Simulation summary

Formula & System & Functional & Remark & Excess specific resistance relative to the clean boundary [fΩ m²] & Specific resistance (resistance × area) [fΩ m²] & 1 − T̄ (T̄ = mean electron transmission probability) [%] & Landauer conductance per unit area [×10¹⁵ S/m²] \\
\hline
titanium-containing Σ = 7 (321)[-111] symmetrical tilt boundary in face-centred cubic Ir & substituted for Ir, areal solute concentration 1.21 atoms/nm² & PBEsol + Landauer transport & the same calculation in r2SCAN missed its lab check on pure metals' clean boundaries; the solute hardly binds there; the solute's site lies off the boundary plane; may not be converged & 0.037 & 0.761 & 60.6 & 0.7962 \\
P at the Σ5 (310)[001] symmetric tilt grain boundary in bcc W & interstitial, 3.15 solute atoms per nm² & LAK + Landauer transport & the same calculation in r2SCAN missed its lab check on pure metals' clean boundaries; the solute changed the boundary's structure; may not be converged & 0.020 & 1.31 & 50.0 & 0.3822 \\
Ru substituting for Ni at the Σ9 (221)[1-10] symmetric tilt grain boundary in CsCl-type NiAl & 4.06 solute atoms per nm² & r2SCAN + Landauer transport & this method missed its lab check on pure metals' clean boundaries; a lower structure may exist; the solute hardly binds there; the solute's site lies off the boundary plane; may not be converged & 0.030 & 1.15 & 54.9 & 0.4777 \\
Sc at the Σ3 (112)[1-10] symmetric tilt grain boundary (coherent twin) in bcc Mo & substituting for Mo, 1.37 solute atoms per nm² & LAK + Landauer transport & the same calculation in r2SCAN missed its lab check on pure metals' clean boundaries; the solute hardly binds there; the solute's site lies off the boundary plane; may not be converged & 0.112 & 0.788 & 47.6 & 0.6040 \\
P at the Σ7 (321)[-111] symmetric tilt grain boundary in fcc Cu & substituting for Cu, 4.18 solute atoms per nm² & PBEsol + Landauer transport & the same calculation in r2SCAN missed its lab check on pure metals' clean boundaries; may not be converged & 0.342 & 0.497 & 36.3 & 0.7293 \\
substitutional W on the Co sublattice at the Σ3 (112)[1-10] symmetric tilt boundary in fluorite CoSi2 & with 0.96 solute atoms per square nanometre & PBEsol + Landauer transport & the same calculation in r2SCAN missed its lab check on pure metals' clean boundaries; may not be converged & 0.34 & 1.94 & 61.3 & 0.3161 \\
Ta at the Σ3 (112)[1-10] symmetric tilt grain boundary in fcc Rh & substituting for Rh, 5.65 solute atoms per nm² & r2SCAN + Landauer transport & this method missed its lab check on pure metals' clean boundaries; the solute hardly binds there; the solute's site lies off the boundary plane; may not be converged & 0.31 & 0.677 & 61.1 & 0.9018 \\
P substituting for Ru at the Σ7 (321)[-111] symmetric tilt grain boundary in CsCl-type RuAl & 1.0 solute atoms per nm² & PBEsol + Landauer transport & the same calculation in r2SCAN missed its lab check on pure metals' clean boundaries; may not be converged & 0.18 & 1.25 & 63.0 & 0.5053 \\